First-principles data

According to PBEsol ΔSCF on r2SCAN+rVV10 geometries, a surface Al atom (bonded to 5 O, and to N of the adsorbate; 2.0 Å below the adsorbate-free surface's top heavy atom) beside intact adsorbed aniline on am-Al2O3 with a surface OH concentration of 7.2 per nm² (coverage 0.90 per nm²) (remark: one small patch, and a learned potential made the glass; the surface is metastable, as it has a lower form) has an Al 2p3/2 BE shift from the substrate signal of 0.53 eV.